First-principles data

## Pd2B (Pnnm), In substituting for Pd, 1 in 16
mBEEF results
DOS within ~0.4 eV of E_F: 0.228 states/eV per atom

## RbKZnGe (Amm2), neutral germanium-site vacancy (site 1 of 2), 32-atom cell, from the pure elements
AM05 results
remark: doubtful: it includes the strain energy of another functional's geometry
formation energy E_f: 2.1 eV

## ordered Cd0.2Zn0.8S(010) slab (Imm2), 9.6 Å film
hybrid DFT (HSE06) results
surface energy: 0.5 J/m²

## Au2Ag3(010) slab (Immm), 6.1 Å film
MACE-MPA-0 (machine-learned potential) results
surface energy: 0.8 J/m²

## ScAgGa (P31m), platinum incorporated on the silver sublattice (next to 3 Ga and 6 Sc), 1 in 9
DFT (r2SCAN) results
ΔE_sub: -2.5 eV

## La3IrPd2Sn3 (P-62m)
PET-OMat-S (machine-learned potential) results
Voigt–Reuss–Hill shear modulus: 37.53 GPa
VRH-averaged elastic modulus E: 98.27 GPa
second-order elastic constant C11: 132.6 GPa
second-order elastic constant C12: 52.87 GPa
second-order elastic constant C13: 69.81 GPa
second-order elastic constant C33: 122.8 GPa

## CaLaPd4Ga2(11-20) slab (P-6m2), 10.9 Å film
DFT (PBEsol) results
remark: doubtful
DOS within ~0.2 eV of E_F: 0.544 states/eV per atom

## PdCu5(100) slab (Cmmm), 7.3 Å film
optB88-vdW results
remark: doubtful: it includes the strain energy of another functional's geometry
surface energy: 1.9 J/m²

## ordered Cs2Rb0.5K0.25Na0.25As (Imm2)
PET-OMAD-S (machine-learned potential) results
S-wave velocity of the polycrystalline material: 1.304 km/s
θ_D^el: 124.0 K

## Ni8Zn5HgGe2 (Cmmm)
DFT (r2SCAN) results
crystallographic density D_x: 9.671 g/cm3
average nearest-neighbour interatomic distance: 2.478 Å
lattice parameter along the a axis: 6.447 Å
b lattice parameter: 10.89 Å
unit-cell edge length c: 5.588 Å
mean interatomic distance between zinc and its 12 nearest neighbouring atoms: 2.597 Å

## V3Cr5 (Im-3m), neutral vanadium-on-chromium antisite defect (next to 2 Cr and 6 V), 32-atom cell
OFR2 results
DOS within ~0.4 eV of E_F: 0.859 states/eV per atom

## CaY2Al9 (R-3m), hafnium incorporated on the calcium sublattice, 1 in 4
BLYP results
remark: doubtful: it includes the strain energy of another functional's geometry
ΔE_sub: 1.2 eV